DFT results

Crystal	System	Functional	Shortest bond length W-W [Å]	Longest bond length W-W [Å]	Shortest bond length W-C (to the adsorbate) [Å]	Longest bond length W-C (to the adsorbate) [Å]
clean (110) surface of tungsten	surface W atom (bonded to 10 W, and to 2 C of the adsorbate; level with the adsorbate-free surface's top heavy atom; one of 2 alike) beside intact adsorbed 3-hexyne, coverage 0.88 per nm²	r2SCAN+rVV10	2.72	3.23	2.31	2.32